Computed values

r²SCAN+rVV10 gives the band of the Si-P stretch of PH2 bonded to Si (mixed with the motion of the slab's own bonds; one mode per cell) at the reacting site after the step PH3(g) → PH2* + H* (at the two atoms of one dimer (bare Si and bare Ge)) on bare Si(001) slab with the (2×1) reconstruction (2.4 nm² cell) (remark: the product may have lower forms) an average bond length for the stretching mode of 2.267 angstrom, an interatomic force constant along the bond axis, from the Cartesian Hessian of 9.4 eV/Å² and a contrib. of named motion to band of 72 %.